First-principles data

DFT-HSE06 gives one Cl atom replacing one O atom in a-InGaZnO4 at a reduced density of 4.75 g/cm³ (averaged over sites) (remark: a learned potential made the glass; not checked against measurements; some of its traps are shallow in r2SCAN, and may ionise in a larger cell) a trap depth Ec − Et (+/-) of -0.05 eV.